Simulation summary

PBE0-D3(BJ)//ωB97X-D3(BJ) predicts that gaseous HfCp2(NH2)2 (name: diamidobis(cyclopentadienyl)hafnium) (remark: not checked against measurements) has an IP_vert of 7.19 eV and an adiabatic ionization energy of 6.99 eV.
DFT-HSE06 predicts that the polar Pca2₁ phase of Hf$_{0.5}$Zr$_{0.5}$O$_2$ with 18.8 cat.% Bi and compensating vacancies on 4.69% of O sites (unstressed, one Hf$_{13}$Zr$_{13}$Bi$_6$O$_{61}$ special quasi-random structure, single-domain, long axis labelled 1, positive 3 along the polarization relative to the fluorite parent phase) (remark: not checked against measurements) has a stiffness matrix element C44 of 63 GPa, a stiffness matrix element C55 of 59 GPa and a stiffness matrix element C66 of 66 GPa.